First-principles data

Formula & Symmetry & Method & Bulk modulus [GPa] \\
\hline
ZrTiCuAu & P4mm, no. 99 & r2SCAN & 133 \\